* the gas-phase ligand exchange ScHCl2 + BH3 → ScH2Cl + BH2Cl: ωB97X-D3(BJ) length of the newly formed Sc–H bond in the first product 1.81 Å, BO_Mayer(Sc–H) of the new bond in product 1 0.96, Hirshfeld atomic charge of scandium in product 1 0.72 e